DFT results

P3121 Te(10-10) on P63/mmc LaSeF(0001) was studied in r2SCAN+rVV10, where its work per unit area to separate the interface into two free surfaces equals 0.19 J/m², its d_min (film–substrate) equals 2.68 Å and its interface dipole Δ equals 0.04 eV.